First-principles data

## the aqueous cleavage of the Si-H bond of SiH(OH)2-H by HF, 3 further explicit waters, etchant at 1 mol/L, associative path
ωB97M-V/SMD//B3LYP-D4 results
remark: this method missed its lab check
electronic energy change on forming the reactant complex from the isolated reactants: -32.6 kJ/mol
ΔEel(separated reactants → TS1, Si–F formation + 2 H transfers): -0.4 kJ/mol
ΔE_elec of the intermediate (adduct) vs. separated reactants: -13.1 kJ/mol
electronic energy change from the separated reactants to the second transition state, in which the Si–H bond is cleaved and H is transferred: 14.6 kJ/mol
product complex (PC) electronic energy relative to infinitely separated reactants: -121.7 kJ/mol

## wet-etch step in which HCl in water breaks the Ga-N bond of the GaN cluster model Ga(OH)2(H2O)-NHGa(OH)2(H2O), route starting with metal binding of the new group, in 1 M pre-associated etchant with 3 extra explicit solvent waters
ωB97M-V/SMD//B3LYP-D4 results
remark: this method missed its lab check; includes the metal's uptake of water; the metal may hold too few waters; forms with a further bridge, which can be much lower, were left out
electronic energy change on forming the reactant complex from the isolated reactants: -105.3 kJ/mol

## hydrolytic Si–N scission mediated by aqueous NH3 in a Si(NH2)(OH)2-N(SiH3)2 cluster representing silicon nitride, 1 M etchant, 3 more waters treated explicitly, associative channel
ωB97M-V/SMD//B3LYP-D4 results
remark: this method missed its lab check
electronic energy change on forming the reactant complex from the isolated reactants: -52.9 kJ/mol
Eel(TS1) − Eel(separated reactants) for Si–O bond formation with H transfer: -16.1 kJ/mol
ΔEel (separated reactants → INT1 adduct): -41.7 kJ/mol
ΔE(TS2, H transfer) relative to separated reactants: -11.1 kJ/mol
electronic energy of the addition intermediate Int2 relative to the separated-reactant asymptote: -64.5 kJ/mol
electronic energy of TS3 (H transfer) relative to the separated reactants: -12.5 kJ/mol

## acidic Hf–O hydrolysis (cluster: Hf(OH)3-OHf(OH)3, model for: HfO2, etchant: aq. H3O⁺), reactants plus 6 explicit H2O, etchant conc. 1 M, hydrolysis route
ωB97M-V/SMD//B3LYP-D4 results
remark: this method missed its lab check; includes the metal's uptake of water; the metal may hold too few waters; forms with a further bridge, which can be much lower, were left out
electronic energy change on forming the reactant complex from the isolated reactants: -247.5 kJ/mol
electronic energy change from isolated reactants to the transition state for hafnium–oxygen bond cleavage: -188.4 kJ/mol
product complex (PC) electronic energy relative to infinitely separated reactants: -206.2 kJ/mol

## acidic Sc–N hydrolysis (cluster: Sc(OH)2(H2O)-NHSc(OH)2(H2O), model for: ScN, etchant: aq. H3O⁺), reactants plus 3 explicit H2O, etchant conc. 1 M, hydrolysis route
ωB97M-V/SMD//B3LYP-D4 results
remark: this method missed its lab check; includes the metal's uptake of water; the metal may hold too few waters; forms with a further bridge, which can be much lower, were left out
electronic energy change on forming the reactant complex from the isolated reactants: -203.6 kJ/mol
electronic energy of the transition state relative to the separated reactants (Sc-N breaks and 2 H transfers): -150.5 kJ/mol
product complex (PC) electronic energy relative to infinitely separated reactants: -249.2 kJ/mol

## the aqueous cleavage of the Si-O bond of Si(OH)3-OB(OH)2 (a cluster model of borosilicate glass) by H2F3⁻, 3 further explicit waters, etchant at 1 mol/L, associative path
ωB97M-V/SMD//B3LYP-D4 results
remark: this method missed its lab check
electronic energy change on forming the reactant complex from the isolated reactants: -66.6 kJ/mol
ΔE‡_el (separated reactants → TS1, Si-F bond formation): -39.9 kJ/mol
ΔE_elec of the intermediate (adduct) vs. separated reactants: -54.4 kJ/mol
ΔEel(TS2, Si–O cleavage + 2 H transfers) vs. separated reactants: -42.1 kJ/mol
product complex (PC) electronic energy relative to infinitely separated reactants: -89.1 kJ/mol

## aqueous cleavage of the Si-O bond of Si(OH)3-OB(OH)3⁻ (a cluster model of borosilicate glass) by HO2⁻ (keeping its O-O bond), 1 M etchant, 3 more waters treated explicitly, associative channel
ωB97M-V/SMD//B3LYP-D4 results
remark: this method missed its lab check; continuum solvation is poor at so high a charge
electronic energy change on forming the reactant complex from the isolated reactants: -76.9 kJ/mol
ΔE‡_el (separated reactants → TS1, Si-O bond formation): -42.7 kJ/mol
ΔE_elec of the intermediate (adduct) vs. separated reactants: -57.5 kJ/mol
ΔEel(TS2, Si–O cleavage + 2 H transfers) vs. separated reactants: -5.8 kJ/mol
product complex (PC) electronic energy relative to infinitely separated reactants: -51.1 kJ/mol

## Si(OH)3-GeH3 + NH4⁺/F⁻ (aqueous Si–Ge cleavage, SiGe cluster model), 3 more waters included explicitly, 1 mol dm⁻³ etchant with its components already associated, proceeds associatively
ωB97M-V/SMD//B3LYP-D4 results
remark: this method missed its lab check
electronic energy change on forming the reactant complex from the isolated reactants: -57.8 kJ/mol
ΔE‡_el (separated reactants → TS1, Si-F bond formation): -32.7 kJ/mol
ΔEel (separated reactants → INT1 adduct): -51.9 kJ/mol
electronic energy of the second saddle point (Si-Ge breaking) relative to the separated-reactant asymptote: -36.0 kJ/mol
INT2 electronic energy relative to infinitely separated reactants (bond broken, new substituent on the central atom): -58.3 kJ/mol
electronic energy of TS3 (H transfer) relative to the separated reactants: -36.6 kJ/mol

## aqueous oxidation of the Ge-Si bond in GeH(SiH3)2-SiH3, a cluster model of SiGe, by peracetic acid with HF, 3 extra waters included explicitly, relative to the preassociated etchant at 1 M, single-step oxidation path
ωB97M-V/SMD//B3LYP-D4 results
remark: this method missed its lab check
electronic energy change on forming the reactant complex from the isolated reactants: -26.0 kJ/mol
electronic energy of the transition state relative to the separated reactants (Ge-O forms, Si-O forms, Ge-Si breaks, O-O breaks and 4 H transfers): 62.5 kJ/mol
product complex (PC) electronic energy relative to infinitely separated reactants: -457.2 kJ/mol

## wet-etch step in which HF in water breaks the Si-N bond of the SiCN cluster model SiF3-N(CH3)SiH3, 1 M etchant, 3 more waters treated explicitly, associative channel
ωB97M-V/SMD//B3LYP-D4 results
remark: this method missed its lab check
electronic energy change on forming the reactant complex from the isolated reactants: -21.1 kJ/mol
Eel(TS1) − Eel(separated reactants) for Si–F bond formation with H transfer: -13.9 kJ/mol
ΔEel (separated reactants → INT1 adduct): -55.9 kJ/mol
ΔE(TS2, H transfer) relative to separated reactants: -50.0 kJ/mol
electronic energy of the addition intermediate Int2 relative to the separated-reactant asymptote: -90.5 kJ/mol
TS3 electronic energy referenced to the free reactants (Si-O bond-forming step): -83.2 kJ/mol

## cleavage of the Ga–O bond by aqueous HF2⁻ in the GaCl2(H2O)-OGa(OH)2(H2O) cluster model of Ga2O3, 3 additional explicit H₂O, etchant at 1 mol L⁻¹, path starting with binding of the new group at the metal center
ωB97M-V/SMD//B3LYP-D4 results
remark: this method missed its lab check; includes the metal's uptake of water; the metal may hold too few waters; forms with a further bridge, which can be much lower, were left out
electronic energy change on forming the reactant complex from the isolated reactants: -87.7 kJ/mol
ΔE‡_el (separated reactants → TS1, Ga-F bond formation): -84.5 kJ/mol
electronic energy of INT1 (scissile bond intact, new group other than water bound to the metal) relative to the isolated reactants: -120.3 kJ/mol
TS2 electronic energy relative to separated reactants (Ga-F bond forming, H transfer): -86.0 kJ/mol
electronic energy of the second intermediate (bond intact, new non-water ligand on the metal) relative to separated reactants: -127.8 kJ/mol
electronic energy of the third saddle point (Ga-O breaking) relative to the separated-reactant limit: -103.9 kJ/mol

## In–P bond oxidation in In(OH)2(H2O)-PH2 (InP cluster model) by aqueous H2O2, 1 M etchant, +2 explicit H2O, multi-step oxidation
ωB97M-V/SMD//B3LYP-D4 results
remark: this method missed its lab check; includes the metal's uptake of water; the metal may hold too few waters
electronic energy change on forming the reactant complex from the isolated reactants: -77.1 kJ/mol
electronic energy of the first intermediate relative to the separated reactants (with the bond whole and no new group other than water on the metal after the oxidant has split): -388.6 kJ/mol
electronic energy of the second intermediate relative to the separated reactants (with the bond whole and a new group other than water on the metal after the oxidant has split): -387.8 kJ/mol
ΔEel for separated reactants → TS3 (2 H transferred): -350.2 kJ/mol
electronic energy of the third intermediate relative to the separated reactants (with the bond whole and a new group other than water on the metal after the oxidant has split): -386.7 kJ/mol
electronic energy of the fourth transition state relative to the separated reactants (In-O forms): -368.6 kJ/mol

## the aqueous oxidation of the Si-Si bond of SiHF-Si on an edge of a ten-atom cage cut from silicon and capped with H, as on a (100) face (a cluster model of silicon) by H2O2 with F⁻, 3 further explicit waters, etchant at 1 mol/L, its parts already together, multistep oxidation
ωB97M-V/SMD//B3LYP-D4 results
remark: this method missed its lab check
electronic energy change on forming the reactant complex from the isolated reactants: -40.3 kJ/mol
ΔEel (separated reactants → INT1 adduct): -42.3 kJ/mol
electronic energy of the transition state involving 2 hydrogen transfers (TS2) referenced to the infinitely separated reactants: -17.3 kJ/mol
electronic energy of the addition intermediate Int2 relative to the separated-reactant asymptote: -34.7 kJ/mol
electronic energy of the third transition state relative to the separated reactants (2 Si-O bonds form, Si-Si breaks and O-O breaks): 17.1 kJ/mol
product complex (PC) electronic energy relative to infinitely separated reactants: -568.7 kJ/mol

## wet-etch step in which HF in water breaks the Ge-O bond of the GeO2 cluster model Ge(OH)3-OGe(OH)3, 1 M etchant, 4 more waters treated explicitly, associative channel
ωB97M-V/SMD//B3LYP-D4 results
remark: this method missed its lab check
electronic energy change on forming the reactant complex from the isolated reactants: -66.6 kJ/mol
ΔE‡_el (separated reactants → TS1, Ge-F bond formation): -47.9 kJ/mol
ΔE_elec of the intermediate (adduct) vs. separated reactants: -73.5 kJ/mol
ΔE(TS2, Ge–O cleavage + H transfer) vs. separated reactants: -40.4 kJ/mol
product complex (PC) electronic energy relative to infinitely separated reactants: -67.4 kJ/mol

## aqueous cleavage of the Si-N bond of Si(OPO(OH)2)(OH)2-NHSiH3 (a cluster model of nitride in phosphoric acid) by H3PO4 with H3O⁺, 3 more waters included explicitly, 1 mol dm⁻³ etchant with its components already associated, proceeds associatively
ωB97M-V/SMD//B3LYP-D4 results
remark: this method missed its lab check
electronic energy change on forming the reactant complex from the isolated reactants: -82.0 kJ/mol
Eel(TS1) − Eel(separated reactants) for Si–O bond formation with H transfer: -72.7 kJ/mol
ΔE_elec of the intermediate (adduct) vs. separated reactants: -115.4 kJ/mol
electronic energy of the second saddle point (Si-N breaking) relative to the separated-reactant asymptote: -79.6 kJ/mol
product complex (PC) electronic energy relative to infinitely separated reactants: -155.3 kJ/mol

## rupture of the Si–O linkage of Si(OSiH3)(OH)2-OH (a molecular model of SiO2) on attack by HF together with HCl in water, 3 more waters included explicitly, 1 mol dm⁻³ etchant with its components already associated, proceeds associatively
ωB97M-V/SMD//B3LYP-D4 results
remark: this method missed its lab check
electronic energy change on forming the reactant complex from the isolated reactants: -49.2 kJ/mol
ΔEel(separated reactants → TS1, Si–F formation + 3 H transfers): -11.7 kJ/mol
ΔEel (separated reactants → INT1 adduct): -64.4 kJ/mol
electronic energy of the addition intermediate Int2 relative to the separated-reactant asymptote: -64.1 kJ/mol
electronic energy of the second saddle point (Si-O breaking) relative to the separated-reactant asymptote: -60.7 kJ/mol
product complex (PC) electronic energy relative to infinitely separated reactants: -84.1 kJ/mol